At the ωB97X-D3(BJ) level, the gas-phase reaction Mo(MeCp)(CO)(NO) + Si(CH3)(OSiH3)3 → Mo(Si(OSiH3)3)(MeCp)(CH3)(CO)(NO) (second reactant: a molecular model of a methyl; surface modeled: a low-k organosilicate) (remark: the path may end in a higher isomer of the product) shows a Si···C separation in the product after cleavage of this bond of 4.42 Å, a Mayer bond order (MBO) of the cleaved Si–C bond in the product of 0.00, a r_Mo–Si (new bond, product geometry) of 2.48 Å, a Mo-Si Mayer BO (bond formed, product) of 0.85, a r_Mo–C (new bond, product geometry) of 2.24 Å and a Mo-C Mayer BO (bond formed, product) of 1.00.